Simulation summary

[r2SCAN+rVV10] bilayer of α-In2Se3-type Al2Se3 (fourfold side down) in AbBcA CaAbC stacking, sites labeled bottom to top, uppercase for anions and lowercase for cations (remark: not checked against measurements; rough, as the gap is nearly or fully closed): energy relative to AbBcA BcCaB stacking = 2.90 meV per unit cell, electrostatic potential step (vacuum above minus below) = -3821.5 mV, electron transfer from the lower layer to the upper = -1.75 ×10¹² cm⁻²